When the reaction O-H* + Cu(dmap)2 → O-Cu(dmap)* + Hdmap (Cu(dmap)2 = bis(1-dimethylamino-2-propoxo)copper) at a full inhibitor layer of (dimethylamino)trimethylsilane (bound by SiMe3(NMe2) + H* → SiC3H9* + C2H7N; 2.8 per nm²) on amorphous SiO₂ with 4.1×10¹⁴ OH/cm² (A = 1.45 nm² per cell) is calculated with r2SCAN+rVV10 (remark: not checked against measurements; crowded by its periodic images; one patch of a glass that a learned potential made; the slab has a lower form), the activation barrier (from the adsorbed state) is 1.93 eV.